crystal  space group  case  method  remark  surface energy [J/m2]
Ba3Ag2Sn2  No. 12  (010) face, film thickness 12.4 Å  r2SCAN+SOC  doubtful: it includes the strain energy of another functional's geometry  0.64
Sr2PtIn6  No. 164  (10-10) face, film thickness 5.7 Å  r²SCAN  -  0.52
BaTiF6  R-3m  (11-20) surface, 11.1 Å film  HSE06  -  0.20
HfNbMn2  No. 225  (110) face, film thickness 6.5 Å  r²SCAN  doubtful: it includes the strain energy of another functional's geometry  2.09